Task: estimate the r2SCAN ΔSCF on r2SCAN+rVV10 geometries result for a surface Mo atom (bonded to H and 10 Mo, and to S of the adsorbate; 0.1 Å above the adsorbate-free surface's top heavy atom) beside reacted BuSH (split into C4H9S (on Mo) and H (on Mo)) on uncovered (110) face of molybdenum (areal coverage of 0.89 per square nanometer) (remark: its lab check passed, but had no case like this; other products may be lower).
Answer: Fermi-referenced Mo 3d5/2 XPS binding energy calibrated to a single measured peak 227.82 eV, Mo 3d5/2 CLS relative to the substrate component -0.08 eV, Mo 3d5/2 initial-state shift vs. the substrate line -0.01 eV and core-hole screening contribution to the Mo 3d5/2 BE shift relative to the substrate signal -0.07 eV